In2Ag4MgBa (R-3m) by r²SCAN → optical dielectric constant (real part, 633 nm) -9.8, ε″(633 nm) 13
Pd4La2GeAs3 (P-4m2) by r²SCAN → n(As 4p) per atom summed over filled states 3.6, barycentre of the filled part of the As 4p band referenced to the Fermi energy -3.74 eV
ordered Mg0.75Zn0.25Zr3 (P4/mmm) by r²SCAN → density of states at the Fermi level 0.90 per eV per atom
Mn2TiV3(PO4)6 (P1) by r2SCAN+U → modulus of elasticity in shear 54.5 GPa, Young's modulus E 145 GPa, lateral contraction ratio ν 0.33, density ρ 3.31 g/cm3, K 140 GPa, A^U 0.30
Cu3O6P (Cmc21) by r2SCAN shifted to the HSE06 gap → zero-frequency electronic refractive index 2.23, optical dielectric constant 4.99, RI at 589 nm 2.52, long-wavelength refractive-index anisotropy 0.421, optical anisotropy Δn (589 nm) 0.537, direct absorption onset at α = 1 μm⁻¹ 2.66 eV
Fr3(B12H12)At (R-3m) by r2SCAN shifted to the HSE06 gap+SOC → refractive index at 589 nm (E ⊥ c) 1.84, real part of the refractive index for E ∥ c at 589 nm 1.83
In2Zn2Ag (P4/mbm) by r²SCAN → silver 4d density of states at the Fermi energy per eV per silver atom 0.040, zinc 3d density of states at the Fermi energy per eV per zinc atom 0.008, indium 5s density of states at the Fermi energy per eV per indium atom 0.10, indium 5p density of states at the Fermi energy per eV per indium atom 0.38
Y2CuZn (P4/mmm) by r²SCAN → colour parameter L* 72, CIELAB red-green coordinate a* 2, CIELAB yellow-blue coordinate b* 6, colour coordinate C* (CIELAB) 6